1. OH-terminated amorphous SiO$_{2}$ (4.1 OH nm⁻²), reaction O-H* + O-SiHMe(OEt)* → (O)2SiHMe* + EtOH (later ligand exchange; following O-H* + SiHMe(OEt)2 → O-SiHMe(OEt)* + EtOH; the grafted Si is bonded to one O of the surface), A$_{cell}$ = 1.45 nm²: r²SCAN+rVV10 (remark: one patch of a glass that a learned potential made; the reference surface relaxed to a lower form; charges from the smooth valence density) Bader atomic charge on the reacting Si centre at the saddle point 2.98 e